BePbSb2 [I-42d] was studied in HSE06, where its formation energy per atom equals 0.06 eV per atom. Within TM, Co2FeZn [P4/mmm] is found to have a formation energy per atom of -0.04 eV per atom. Within PBEsol, AgAuAl2Se4 [I-4] is found to have a formation energy per atom of -0.50 eV per atom. Ag2ZnSiO4 [I-42m] was studied in r2SCAN, where its formation energy per atom equals -1.58 eV per atom. MnZnSe2 [P-4m2] was studied in r2SCAN+rVV10, where its formation energy per atom equals -0.75 eV per atom. Within vdW-DF2, ZnGa4P4S [R3m] is found to have a formation energy per atom of -0.52 eV per atom. Within PET-OMat-S (machine-learned potential), ZrTiAg [I4mm] is found to have a formation energy per atom of -0.08 eV per atom. Ag5In [C2/m] was studied in PBEsol, where its formation energy per atom equals -0.05 eV per atom. ZrTiV2S8 [C2/m] was studied in rVV10, where its formation energy per atom equals -1.23 eV per atom. TaW2Ru [F-43m] was studied in r2SCAN+rVV10, where its formation energy per atom equals -0.05 eV per atom. NbSi2C3 [I-4m2] was studied in r2SCAN, where its formation energy per atom equals 0.00 eV per atom. Within HSE06, ScZrZn2 [Amm2] (remark: doubtful: it includes the strain energy of another functional's geometry) is found to have a formation energy per atom of -0.25 eV per atom.